[r²SCAN+rVV10] PtTl2S2 (space group Pbam, no. 55): bulk modulus B_0 = 51 GPa
[DFT (r2SCAN)] MoSiAs (space group P4/nmm, no. 129): bulk modulus B_0 = 168 GPa